compound & space group & method & result \\
\hline
Cs2ScGaS4 & Fddd & r2SCAN+rVV10 & Sc quadrupolar coupling constant C$_{Q}$ (absolute value) 9.69 MHz; Sc NQR frequency ν$_{NQR}$ (highest line) 2.02 MHz; V$_{zz}$(Ga) -2.56 ×10²¹ V/m²; Ga-site field-gradient asymmetry parameter 0.25; Ga quadrupolar coupling constant C$_{Q}$ (absolute value) 10.6 MHz; Ga NQR frequency ν$_{NQR}$ (highest line) 5.34 MHz \\
Ca2HfZrAs4 & P2/m & DFT-r2SCAN & elastic constant C$_{11}$ 148 GPa; elastic constant C$_{12}$ 38.0 GPa; elastic constant C$_{13}$ 48.4 GPa; elastic constant C$_{22}$ 148 GPa; elastic constant C$_{23}$ 48.9 GPa; elastic constant C$_{33}$ 132 GPa \\
Mn$_{5}$Sb(PO$_{4}$)$_{6}$ & P1 & r2SCAN+U & hole mass 11° off the (010) normal 2.5 m0; hole mass along an axis tilted 12° from [10−1] 2.9 m0; hole mass along an axis tilted 11° from [101] 3.9 m0 \\
LaCuAl$_{11}$ & C2/m & DFT-r2SCAN & width of the photon-energy range with hyperbolic dispersion 0.00 eV; mean ε2 over 800–2500 nm (interband only, no Drude term) 94 \\